Simulation summary

Calculations on a Ga atom (bonded to 4 O; 3.95 Å from the defect) at interstitial H (charge -1; as a hydroxyl; nearest metals Zn at 2.5 Å, Ga at 2.5 Å, In at 2.7 Å, In at 2.8 Å and Ga at 3.0 Å) in amorphous indium gallium zinc oxide with an atomic ratio of In:Ga:Zn = 3:2:1 with r2SCAN (remark: not checked against measurements; a learned potential made the glass; metals trap two of the electrons, and in HSE06 such forms are almost never as stable as charge +1; without the cell's charged background, about 0.2 eV higher per unit of positive charge; with the core hole its sign may differ) yield a Ga 1s binding energy shift in the initial-state approximation, relative to the Ga mean in the pristine film of -0.23 eV and a Ga 1s BE shift (initial state only, same atom, defective minus pristine) of -0.28 eV.

Calculations on a Ga atom (bonded to 4 O; 3.44 Å from the defect) at interstitial H (charge +1; as a hydroxyl; nearest metals Zn at 2.5 Å, In at 2.6 Å, Ga at 2.6 Å, Zn at 2.6 Å and Zn at 2.8 Å) in amorphous InGaZnO4 with a low mass density of 4.75 g cm⁻³ with r2SCAN (remark: not checked against measurements; a learned potential made the glass; includes a lasting rearrangement of the glass; without the cell's charged background, about 0.2 eV higher per unit of positive charge; with the core hole its sign may differ) yield a Ga 1s binding energy shift in the initial-state approximation, relative to the Ga mean in the pristine film of 0.26 eV and a Ga 1s BE shift (initial state only, same atom, defective minus pristine) of -0.20 eV.

Calculations on a Ga atom (bonded to 5 O; to 4 O without the defect; 2.56 Å from the defect) at interstitial H (charge -1; as a hydroxyl; nearest metals Ga at 2.6 Å, Zn at 2.7 Å, Ga at 3.1 Å, Ga at 3.2 Å and Ga at 3.3 Å) in a-GaZnO (Ga:Zn = 5:1) with r2SCAN (remark: not checked against measurements; a learned potential made the glass; metals trap two of the electrons, and in HSE06 such forms are almost never as stable as charge +1; includes a lasting rearrangement of the glass; without the cell's charged background, about 0.2 eV higher per unit of positive charge; with the core hole its sign may differ) yield a Ga 1s binding energy shift in the initial-state approximation, relative to the Ga mean in the pristine film of -0.47 eV and a Ga 1s BE shift (initial state only, same atom, defective minus pristine) of -0.74 eV.

Calculations on a Ga atom (bonded to 5 O; 3.65 Å from the defect) at an O vacancy holding one H (charge -1; as H on metal; the missing O was bonded to 1 In, 2 Ga and 1 Zn; nearest metals Ga at 1.6 Å, In at 1.8 Å, Ga at 2.1 Å, Zn at 2.6 Å and Zn at 3.6 Å) in amorphous indium gallium zinc oxide with an atomic ratio of In:Ga:Zn = 1:2:1 with r2SCAN (remark: not checked against measurements; a learned potential made the glass; metals trap two of the electrons, and in HSE06 such forms are almost never as stable as charge +1; without the cell's charged background, about 0.2 eV higher per unit of positive charge; with the core hole its sign may differ) yield a Ga 1s binding energy shift in the initial-state approximation, relative to the Ga mean in the pristine film of -0.39 eV and a Ga 1s BE shift (initial state only, same atom, defective minus pristine) of -0.18 eV.

With r2SCAN, we obtain for a Ga atom (bonded to 5 O; 3.91 Å from the defect) at an O vacancy holding one H (charge +1; as H on metal; the missing O was bonded to 2 In and 1 Zn; nearest metals In at 1.8 Å, Zn at 1.9 Å, In at 2.1 Å, In at 3.3 Å and Zn at 3.4 Å) in amorphous indium gallium zinc oxide with an atomic ratio of In:Ga:Zn = 3:1:1 (remark: not checked against measurements; a learned potential made the glass; includes a lasting rearrangement of the glass; without the cell's charged background, about 0.2 eV higher per unit of positive charge; with the core hole its sign may differ) a Ga 1s binding energy shift in the initial-state approximation, relative to the Ga mean in the pristine film of -0.06 eV and a Ga 1s BE shift (initial state only, same atom, defective minus pristine) of -0.07 eV.

Calculations on a Ga atom (bonded to 4 O; 3.19 Å from the defect) at an O vacancy (charge +2; the missing O was bonded to 1 In, 1 Ga and 2 Zn; nearest metals Zn at 2.0 Å, Zn at 2.3 Å, In at 2.6 Å, Ga at 2.9 Å and Ga at 3.2 Å) in amorphous indium gallium zinc oxide with an atomic ratio of In:Ga:Zn = 5:1:3 with r2SCAN (remark: not checked against measurements; a learned potential made the glass; includes a lasting rearrangement of the glass; without the cell's charged background, about 0.2 eV higher per unit of positive charge; with the core hole its sign may differ) yield a Ga 1s binding energy shift in the initial-state approximation, relative to the Ga mean in the pristine film of -0.24 eV and a Ga 1s BE shift (initial state only, same atom, defective minus pristine) of -0.18 eV.

With r2SCAN, we obtain for a Ga atom (bonded to 4 O; 3.74 Å from the defect) at an O vacancy (charge 0; the missing O was bonded to 3 Ga; nearest metals Ga at 1.3 Å, Ga at 1.7 Å, Ga at 2.4 Å, Ga at 3.3 Å and Ga at 3.7 Å) in am-Ga2O3 (remark: not checked against measurements; a learned potential made the glass; with the core hole its sign may differ) a Ga 1s binding energy shift in the initial-state approximation, relative to the Ga mean in the pristine film of -0.42 eV and a Ga 1s BE shift (initial state only, same atom, defective minus pristine) of 0.26 eV.

With r2SCAN, we obtain for a Ga atom (bonded to 5 O; 3.18 Å from the defect) at an O vacancy (charge +2; the missing O was bonded to 1 In and 2 Ga; nearest metals In at 2.1 Å, Ga at 2.2 Å, Ga at 2.3 Å, Ga at 2.7 Å and Ga at 3.2 Å) in a-InGaO (In:Ga = 1:1) (remark: not checked against measurements; a learned potential made the glass; includes a lasting rearrangement of the glass; without the cell's charged background, about 0.2 eV higher per unit of positive charge; with the core hole its sign may differ) a Ga 1s binding energy shift in the initial-state approximation, relative to the Ga mean in the pristine film of -0.38 eV and a Ga 1s BE shift (initial state only, same atom, defective minus pristine) of -0.17 eV.

Calculations on a Ga atom (bonded to 5 O; to 4 O without the defect; 3.78 Å from the defect) at interstitial H (charge -1; as H on metal; nearest metals Zn at 1.7 Å, Zn at 1.7 Å, Zn at 2.4 Å, Zn at 3.1 Å and In at 3.1 Å) in amorphous In-Ga-Zn oxide (In:Ga:Zn = 1:3:2) with r2SCAN (remark: not checked against measurements; a learned potential made the glass; usually not the lowest form at this charge; without the cell's charged background, about 0.2 eV higher per unit of positive charge; with the core hole its sign may differ) yield a Ga 1s binding energy shift in the initial-state approximation, relative to the Ga mean in the pristine film of -0.29 eV and a Ga 1s BE shift (initial state only, same atom, defective minus pristine) of -0.23 eV.

With r2SCAN, we obtain for a Ga atom (bonded to 4 O; to 5 O without the defect; 2.30 Å from the defect) at an O vacancy (charge +2; the missing O was bonded to 3 In and 1 Ga; nearest metals In at 2.2 Å, Ga at 2.3 Å, In at 2.3 Å, In at 2.8 Å and Ga at 3.1 Å) in a-InGaO (In:Ga = 3:1) (remark: not checked against measurements; a learned potential made the glass; without the cell's charged background, about 0.2 eV higher per unit of positive charge; with the core hole its sign may differ) a Ga 1s binding energy shift in the initial-state approximation, relative to the Ga mean in the pristine film of 0.57 eV and a Ga 1s BE shift (initial state only, same atom, defective minus pristine) of 0.33 eV.

Calculations on a Ga atom (bonded to 4 O; 3.69 Å from the defect) at an O vacancy holding one H (charge -1; as H on metal; the missing O was bonded to 1 In, 1 Ga and 1 Zn; nearest metals Ga at 2.0 Å, In at 2.1 Å, Zn at 2.4 Å, In at 3.2 Å and Zn at 3.5 Å) in amorphous indium gallium zinc oxide with an atomic ratio of In:Ga:Zn = 1:1:4 with r2SCAN (remark: not checked against measurements; a learned potential made the glass; it may ionize in a larger cell; metals trap two of the electrons, and in HSE06 such forms are almost never as stable as charge +1; without the cell's charged background, about 0.2 eV higher per unit of positive charge; with the core hole its sign may differ) yield a Ga 1s binding energy shift in the initial-state approximation, relative to the Ga mean in the pristine film of 0.47 eV and a Ga 1s BE shift (initial state only, same atom, defective minus pristine) of 0.06 eV.

Calculations on a Ga atom (bonded to 4 O; 3.86 Å from the defect) at an O vacancy holding one H (charge -1; as H on metal; the missing O was bonded to 3 Ga; nearest metals Ga at 1.8 Å, Ga at 1.9 Å, Ga at 2.2 Å, Ga at 3.3 Å and Ga at 3.9 Å) in amorphous In-Ga oxide (In:Ga = 1:5) with r2SCAN (remark: not checked against measurements; a learned potential made the glass; metals trap two of the electrons, and in HSE06 such forms are almost never as stable as charge +1; without the cell's charged background, about 0.2 eV higher per unit of positive charge; with the core hole its sign may differ) yield a Ga 1s binding energy shift in the initial-state approximation, relative to the Ga mean in the pristine film of 0.51 eV and a Ga 1s BE shift (initial state only, same atom, defective minus pristine) of 0.09 eV.

Calculations on a Ga atom (neighbours O at 1.85, 1.88, 1.91 and 2.01 Å; H at 1.63 Å; nearest metal In at 2.98 Å; 1.63 Å from the defect) at interstitial H (charge -1; as H on metal; nearest metals Ga at 1.6 Å, In at 1.9 Å, Ga at 2.7 Å, Zn at 3.1 Å and Ga at 3.2 Å) in amorphous indium gallium zinc oxide with an atomic ratio of In:Ga:Zn = 2:2:1 with r2SCAN (remark: not checked against measurements; a learned potential made the glass; usually not the lowest form at this charge; without the cell's charged background, about 0.2 eV higher per unit of positive charge; with the core hole its sign may differ) yield a Ga 1s binding energy shift in the initial-state approximation, relative to the Ga mean in the pristine film of -0.26 eV and a Ga 1s BE shift (initial state only, same atom, defective minus pristine) of -0.12 eV.

Calculations on a Ga atom (with a share of the trapped electrons; neighbours O at 1.86, 1.90 and 1.94 Å; nearest metal In at 2.76 Å; 3.07 Å from the defect) at interstitial H (charge -1; as a hydroxyl; nearest metals Zn at 2.7 Å, Ga at 2.7 Å, Zn at 2.7 Å, In at 2.8 Å and In at 3.0 Å) in amorphous In-Ga-Zn oxide (In:Ga:Zn = 4:2:3) with r2SCAN (remark: not checked against measurements; a learned potential made the glass; metals trap two of the electrons, and in HSE06 such forms are almost never as stable as charge +1; includes a lasting rearrangement of the glass; without the cell's charged background, about 0.2 eV higher per unit of positive charge; with the core hole its sign may differ) yield a Ga 1s binding energy shift in the initial-state approximation, relative to the Ga mean in the pristine film of 0.34 eV and a Ga 1s BE shift (initial state only, same atom, defective minus pristine) of 0.35 eV.

Calculations on a Ga atom (bonded to 4 O; 2.44 Å from the defect) at an O vacancy holding one H (charge -1; as H on metal; the missing O was bonded to 2 Ga and 2 Zn; nearest metals Ga at 1.1 Å, Ga at 1.7 Å, Zn at 2.5 Å, Ga at 3.2 Å and Zn at 3.4 Å) in a-GaZnO (Ga:Zn = 2:1) with r2SCAN (remark: not checked against measurements; a learned potential made the glass; metals trap two of the electrons, and in HSE06 such forms are almost never as stable as charge +1; includes a lasting rearrangement of the glass; without the cell's charged background, about 0.2 eV higher per unit of positive charge; with the core hole its sign may differ) yield a Ga 1s binding energy shift in the initial-state approximation, relative to the Ga mean in the pristine film of -0.24 eV and a Ga 1s BE shift (initial state only, same atom, defective minus pristine) of -0.26 eV.

Calculations on a Ga atom (neighbours O at 1.82, 1.82, 1.84 and 1.93 Å; nearest metal Zn at 2.80 Å) in amorphous In-Ga-Zn oxide (In:Ga:Zn = 3:1:2) (defect-free, quenched sample 2) with r2SCAN (remark: not checked against measurements; a learned potential made the glass) yield a Ga 1s binding energy shift in the initial-state approximation, relative to the Ga mean in the pristine film of -0.18 eV.